Calculated properties

When a neutral hydrogen interstitial defect in ordered Zr0.75Ti0.25N in #65 (periodic cell with 32 atoms) is calculated with DFT (r2SCAN), the D(E) averaged from about 0.4 eV below to about 0.4 eV above E_F is 0.350 states/eV per atom.

When intermetallic V3Ag4 in #69 is calculated with DFT (PBEsol) (remark: doubtful: the cells may differ in a second way, such as a distortion that only some of them made, so their differences needn't come from the stated change), the D(E) averaged from about 0.4 eV below to about 0.4 eV above E_F is 0.881 states/eV per atom.

When ScTiSnN (scandium titanium tin nitride) in #164 is calculated with DFT (PBEsol), the D(E) averaged from about 0.4 eV below to about 0.4 eV above E_F is 0.488 states/eV per atom.

We ran DFT (r2SCAN) on a neutral vacant cobalt site (next to 3 Ga and 6 Hf) in intermetallic Hf3Co2Ga4 in #143 (periodic cell with 27 atoms) and found that its D(E) averaged from about 0.4 eV below to about 0.4 eV above E_F is 0.444 states/eV per atom.

When a neutral vacant hafnium site (site 3 of 3) in Hf5C3Sn2 in #12 (periodic cell with 30 atoms) is calculated with HISS, the D(E) averaged from about 0.4 eV below to about 0.4 eV above E_F is 0.240 states/eV per atom.

When a neutral boron interstitial defect in intermetallic Hf2MoRu in #123 (periodic cell with 32 atoms) is calculated with N12, the D(E) averaged from about 0.4 eV below to about 0.4 eV above E_F is 0.786 states/eV per atom.

We ran GAM on a neutral vacant copper site in BaCuO2 (barium copper oxide) in #123 (periodic cell with 32 atoms) and found that its D(E) averaged from about 0.4 eV below to about 0.4 eV above E_F is 0.609 states/eV per atom.

We ran DFT (PBEsol) on a zirconium substitutional on lanthanum in ordered LaPd2Ga0.5Al1.5 in #21 (1 out of 6) (remark: doubtful: the cells may differ in a second way, such as a distortion that only some of them made, so their differences needn't come from the stated change) and found that its D(E) averaged from about 0.4 eV below to about 0.4 eV above E_F is 0.691 states/eV per atom.

When MgNb2C in Cm is calculated with WC (remark: doubtful: the average over energy may be far from the value at the Fermi level itself, and can even change the other way), the D(E) averaged from about 0.4 eV below to about 0.4 eV above E_F is 0.626 states/eV per atom.

We ran DFT (PBEsol) on Sc4Hf3TaN8 (scandium hafnium tantalum nitride) in #166 and found that its D(E) averaged from about 0.4 eV below to about 0.4 eV above E_F is 0.246 states/eV per atom.

We ran DFT (PBEsol) on neutral iron on the cobalt site in Ti2FeCoSb2 (titanium iron cobalt antimonide) in #122 (periodic cell with 24 atoms) and found that its D(E) averaged from about 0.4 eV below to about 0.4 eV above E_F is 1.016 states/eV per atom, its DOS spin polarization near E_F is -31.75 %, its total magnetization of the cell is 4.55 μB and its maximum atom-resolved spin moment is 0.875 μB.

We ran DFT-LDA on neutral silicon on the nickel site in La2NiCuSi4 (lanthanum nickel copper silicide) in #38 (periodic cell with 32 atoms) and found that its D(E) averaged from about 0.4 eV below to about 0.4 eV above E_F is 0.292 states/eV per atom.

We ran hybrid DFT (HSE06) on a neutral vacant silver site (site 6 of 6) in intermetallic Pt5Ag6 in #8 (periodic cell with 33 atoms) and found that its D(E) averaged from about 0.4 eV below to about 0.4 eV above E_F is 0.367 states/eV per atom.

We ran r2SCAN+SOC on a silicon substitutional on aluminum in Hf4AlGe7 (hafnium aluminum germanide) in #5 (1 out of 4) and found that its D(E) averaged from about 0.4 eV below to about 0.4 eV above E_F is 0.202 states/eV per atom.

When intermetallic BaMg6Au4 in #187 is calculated with DFT (r2SCAN), the D(E) averaged from about 0.4 eV below to about 0.4 eV above E_F is 0.465 states/eV per atom.

When CdSn7O8 (cadmium tin oxide) in #25 is calculated with DFT (r2SCAN), the D(E) averaged from about 0.4 eV below to about 0.4 eV above E_F is 0.094 states/eV per atom.

When Zr2VS4Te2 in Cm is calculated with HSE06+D3(BJ), the D(E) averaged from about 0.4 eV below to about 0.4 eV above E_F is 0.222 states/eV per atom, the DOS spin polarization near E_F is 32.09 % and the maximum atom-resolved spin moment is 1.733 μB.

When Ca4HfNb3N8 (calcium hafnium niobium nitride) in #166 is calculated with HISS, the D(E) averaged from about 0.4 eV below to about 0.4 eV above E_F is 0.222 states/eV per atom.

When a tellurium substitutional on sulfur (site 2 of 4) in VSn2NbS8 (vanadium tin niobium sulfide) in #10 (1 out of 16) is calculated with MS-B86bl, the D(E) averaged from about 0.4 eV below to about 0.4 eV above E_F is 0.182 states/eV per atom, the DOS spin polarization near E_F is 63.60 %, the total magnetization of the cell is 3.974 μB and the maximum atom-resolved spin moment is 1.710 μB.

We ran DFT (r2SCAN) on a neutral vacant copper site (next to 1 Au, 1 Cu, 1 Pd and 5 Sn) in intermetallic PdAu3Cu3Sn5 in #8 (periodic cell with 36 atoms) and found that its D(E) averaged from about 0.4 eV below to about 0.4 eV above E_F is 0.377 states/eV per atom.

When a gallium substitutional on niobium in Nb2C (niobium carbide) in #164 (1 out of 18) is calculated with DFT (r2SCAN), the D(E) averaged from about 0.4 eV below to about 0.4 eV above E_F is 0.392 states/eV per atom.

We ran HISS on the neutral titanium self-interstitial in Ti4As3 (titanium arsenide) in #220 (periodic cell with 28 atoms) and found that its D(E) averaged from about 0.4 eV below to about 0.4 eV above E_F is 0.446 states/eV per atom.

We ran optB88-vdW on I substituting for Te in 1T-HfTe2 in P-3m1 (1 in 18) and found that its D(E) averaged from about 0.4 eV below to about 0.4 eV above E_F is 0.305 states/eV per atom.

We ran r2SCAN-L on intermetallic La8Rh5Ag in #82 and found that its D(E) averaged from about 0.4 eV below to about 0.4 eV above E_F is 0.662 states/eV per atom.

When a silver substitutional on nickel (site 4 of 4) in intermetallic RuCo7Ni4 in #156 (Ag doping level: 25%) is calculated with v2-sregTM, the D(E) averaged from about 0.4 eV below to about 0.4 eV above E_F is 0.969 states/eV per atom, the DOS spin polarization near E_F is -51.36 %, the total magnetization of the cell is 13.55 μB and the maximum atom-resolved spin moment is 1.829 μB.

When a carbon substitutional on sulfur in Th3P4-type La3S4 (1 out of 16) is calculated with DFT (PBEsol) (remark: doubtful: the average over energy may be far from the value at the Fermi level itself, and can even change the other way), the D(E) averaged from about 0.4 eV below to about 0.4 eV above E_F is 0.543 states/eV per atom.

We ran r2SCAN+SOC on a potassium substitutional on lanthanum (7-fold site) in intermetallic La4Ni3Pb4 in #146 (1 out of 12) and found that its D(E) averaged from about 0.4 eV below to about 0.4 eV above E_F is 0.644 states/eV per atom.

We ran DFT (PBEsol) on HfTaSi (hafnium tantalum silicide) in #127 and found that its D(E) averaged from about 0.4 eV below to about 0.4 eV above E_F is 0.507 states/eV per atom, its G_H is 124.7 GPa, its Hill-averaged Young's modulus is 304.8 GPa, its C11 is 324.1 GPa, its C12 is 124.8 GPa and its C13 is 109.3 GPa.

We ran HISS on intermetallic V4CrMn in #123 and found that its D(E) averaged from about 0.4 eV below to about 0.4 eV above E_F is 0.610 states/eV per atom.

When WTi2C2Si in P63/mmc is calculated with BEEF-vdW, the D(E) averaged from about 0.4 eV below to about 0.4 eV above E_F is 0.476 states/eV per atom.

We ran r2SCAN+rVV10 on Mg2RhSn in P63/mmc (remark: doubtful) and found that its D(E) averaged from about 0.4 eV below to about 0.4 eV above E_F is 0.352 states/eV per atom.

We ran hybrid DFT (HSE06) on intermetallic SrPtGa6 in #123 and found that its D(E) averaged from about 0.4 eV below to about 0.4 eV above E_F is 0.239 states/eV per atom.